According to r2SCAN, AgMg2InSe4 (Pmn21) has an E_form of -1.00 eV atom⁻¹.

According to a search for surface states (r²SCAN), pyrite platinum diphosphide has a calculated extension of empty surface states into the gap from the conduction band edge of 0.77 eV, a calculated extent of occupied surface states into the band gap of 0.36 eV and a calculated portion of the bandgap spanned by surface states of 1.14 eV.

At the r2SCAN level, the indium(II) sulfide (101) surface (Pnnm) shows a surface energy of 0.38 J/m².

According to the study of a defect in HSE06 (with r²SCAN's lattice and size correction), Al on Si's site in moganite (SiO2) (C2/c) has a HSE06 donor charge transition level below the conduction band minimum of 7.72 eV, an acceptor transition level of the defect above the valence band maximum (HSE06) of 1.42 eV and a deepest defect level from the nearest band edge (HSE06) of 1.42 eV.

Measurements on BN (F-43m) find a shear modulus of 405 GPa (cubic (c-BN)) and a Young's modulus of 909.05 GPa (cubic, 298 K, isotropic aggregate average from single-crystal elastic constants). According to r2SCAN, boron nitride (F-43m) has a G of 403 GPa and a tensile modulus of 901 GPa.

At the r²SCAN+U level, the (201) surface plane of Ni2FeO2(BO3) (Pbam) shows an ionization potential of 5.49 eV.

At the the study of a defect (r²SCAN, against HSE06's band edges, with one trapped carrier's self-interaction removed) level, interstitial Ni in Sr2PtTiO6 (I4/m) shows an E_f(defect) at EF = (EV + EC)/2 for the most favorable chemical potentials of 3.92 eV and an energy to form the interstitial from its elemental reservoir at a mid-gap Fermi level of 2.08 eV.

At the RPBE level, the Co2Si-type dinickel germanide (100) surface (remark: on (100), next to Ni) shows a RPBE activation energy for NH3 dissociation from the gas phase of 0.91 eV, a ΔE‡(NH3* dissociation, RPBE) of 1.63 eV and a DFT-RPBE transition state energy for dissociative chemisorption of NH3 of 0.912 eV.

At the r²SCAN+rVV10, against HSE06's band edges level, Fe on Si's site in SiSeS (P21/c) shows a donor ionization energy ΔED from the conduction band edge of 3.33 eV, an acceptor level position above Ev of 1.29 eV and an ionisation energy of the defect's deepest level with respect to the closer band edge of 1.29 eV.

At the r2SCAN level, the Nb-W compound NbW4 (C2/m) shows a G of 133 GPa and a tensile modulus of 347 GPa.

According to r2SCAN, the (110) surface plane of Ti-Ni-Zn compound TiNiZn2 (Fm-3m) (non-spin-polarized) has a surface energy of 1.76 J/m².

According to r2SCAN, the (100) surface plane of Mg-Pd-Ga compound Mg7Pd2Ga2 (C2/m) has a surface energy of 0.83 J/m².